- BiSSc₂ (space group R-3m), point defect Cl_S, 1-in-7 replacement: DFT (PBEsol) density of states within about 0.4 eV of the Fermi level 0.540 states/eV per atom
- NTi, point defect Pd_Ti, 3.7% Pd substitution: r2SCAN meta-GGA (remark: doubtful: the cells may differ in a second way, such as a distortion that only some of them made, so their differences needn't come from the stated change) mean distance from the doped site to its 6 nearest neighbours 2.311 Å